{"compound": "gas-phase dissociation Mo(SiMe3)F5⁺ (rearranged) → Mo(SiMe3)F4⁺ (rearranged) + F", "method": "ωB97M-V//ωB97X-D3(BJ)", "remark": "not checked against measurements", "dissociation energy D_0 [eV]": 4.09}
{"compound": "the gas-phase dissociation SiHFCl2⁺ → SiHFCl + Cl⁺", "method": "ωB97M-V//ωB97X-D3(BJ)", "remark": "not checked against measurements", "dissociation energy D_0 [eV]": 6.38}
{"compound": "breakup of the free negative ion SnH2I⁻ into SnHI⁻ and H fragments", "method": "ωB97M-V//ωB97X-D3(BJ)", "remark": "not checked against measurements", "dissociation energy D_0 [eV]": 2.72}
{"compound": "the gas-phase dissociation InH2(SiMe3)⁻ → InH2 + SiMe3⁻", "method": "ωB97M-V//ωB97X-D3(BJ)", "remark": "not checked against measurements", "dissociation energy D_0 [eV]": 2.48}
{"compound": "gas-phase dissociation GaMe3(PH3)⁺ → GaMe2(PH3)⁺ + CH3", "method": "ωB97M-V//ωB97X-D3(BJ)", "remark": "not checked against measurements", "dissociation energy D_0 [eV]": 0.45}
{"compound": "the gas-phase dissociation ZrCl4(NCMe)⁺ → ZrCl4⁺ + MeCN", "system": "NCMe: acetonitrile", "method": "ωB97M-V//ωB97X-D3(BJ)", "remark": "not checked against measurements", "dissociation energy D_0 [eV]": 2.37}
{"compound": "gas-phase dissociation GaMeI⁻ → GaMe + I⁻", "method": "ωB97M-V//ωB97X-D3(BJ)", "remark": "not checked against measurements", "dissociation energy D_0 [eV]": 0.79}
{"compound": "the gas-phase dissociation GeH2Cl⁺ → GeHCl + H⁺", "method": "ωB97M-V//ωB97X-D3(BJ)", "remark": "not checked against measurements", "dissociation energy D_0 [eV]": 7.35}
{"compound": "gas-phase dissociation MoH2F3⁺ (rearranged) → MoH2F2⁺ (rearranged) + F", "method": "ωB97M-V//ωB97X-D3(BJ)", "remark": "not checked against measurements", "dissociation energy D_0 [eV]": 4.42}
{"compound": "formation of the SeH⁻ product ion from gas-phase SeH(SH)⁻ by SH loss", "method": "ωB97M-V//ωB97X-D3(BJ)", "remark": "not checked against measurements", "dissociation energy D_0 [eV]": 1.14}
{"compound": "gas-phase dissociation AlMe2(OH)⁺ → AlMe(OH) + CH3⁺", "method": "ωB97M-V//ωB97X-D3(BJ)", "remark": "not checked against measurements", "dissociation energy D_0 [eV]": 4.17}
{"compound": "gas-phase dissociation BCl2(NEtMe)⁻ → BCl(NEtMe) + Cl⁻", "method": "ωB97M-V//ωB97X-D3(BJ)", "remark": "not checked against measurements; the ion is at best metastable; a dipole-bound anion wouldn't show in this basis", "dissociation energy D_0 [eV]": 0.92}
{"compound": "gas-phase dissociation CoCp(CO)(N2)⁻ → Co(CO)(N2)⁻ + Cp", "method": "ωB97M-V//ωB97X-D3(BJ)", "remark": "not checked against measurements; the double hybrid and the other functionals disagree; spin-contaminated; the ion is at best metastable", "dissociation energy D_0 [eV]": 3.11}
{"compound": "gas-phase dissociation iBu⁺ (rearranged) → Me2C=CH2 + H⁺", "system": "parent molecule: isobutyl radical", "method": "ωB97M-V//ωB97X-D3(BJ)", "remark": "not checked against measurements", "dissociation energy D_0 [eV]": 8.36}
{"compound": "dissociation of gaseous MoSF2⁺ into MoSF and F⁺", "method": "ωB97M-V//ωB97X-D3(BJ)", "remark": "not checked against measurements", "dissociation energy D_0 [eV]": 13.73}
{"compound": "loss of OH from gas-phase Hf(OH)2⁺ to form Hf(OH)⁺", "method": "ωB97M-V//ωB97X-D3(BJ)", "remark": "not checked against measurements; spin-contaminated", "dissociation energy D_0 [eV]": 5.37}
{"compound": "gas-phase dissociation BCl2(Me-amd)⁺ → BCl2 + Me-amd⁺ (rearranged)", "system": "Me-amd: N,N'-dimethylacetamidinato", "method": "ωB97M-V//ωB97X-D3(BJ)", "remark": "not checked against measurements", "dissociation energy D_0 [eV]": 5.26}
{"compound": "the gas-phase dissociation SeEtF⁻ → SeF⁻ + C2H5", "method": "ωB97M-V//ωB97X-D3(BJ)", "remark": "not checked against measurements", "dissociation energy D_0 [eV]": 1.32}
{"compound": "gas-phase dissociation Ir(MeCp)2⁻ → Ir(MeCp)⁻ + MeCp", "method": "ωB97M-V//ωB97X-D3(BJ)", "remark": "not checked against measurements", "dissociation energy D_0 [eV]": 3.90}
{"compound": "gas-phase dissociation AlCl2(OEt)⁻ → AlCl2 + OEt⁻", "method": "ωB97M-V//ωB97X-D3(BJ)", "remark": "not checked against measurements", "dissociation energy D_0 [eV]": 4.09}
{"compound": "gas-phase dissociation RuMe4⁺ → RuMe3 + CH3⁺", "method": "ωB97M-V//ωB97X-D3(BJ)", "remark": "not checked against measurements", "dissociation energy D_0 [eV]": 4.81}
{"compound": "dissociation of gas-phase Ti(SH)⁻ into Ti and SH⁻", "method": "ωB97M-V//ωB97X-D3(BJ)", "remark": "not checked against measurements; a ground state's spin is unsure", "dissociation energy D_0 [eV]": 1.91}
{"compound": "the gas-phase dissociation Mo(NtBu)Me2⁺ → MoMe2 + NtBu⁺ (rearranged)", "method": "ωB97M-V//ωB97X-D3(BJ)", "remark": "not checked against measurements", "dissociation energy D_0 [eV]": 4.03}
{"compound": "gas-phase dissociation MoF5(SMe)⁺ → MoF4(SMe)⁺ + F", "method": "ωB97M-V//ωB97X-D3(BJ)", "remark": "not checked against measurements", "dissociation energy D_0 [eV]": 2.78}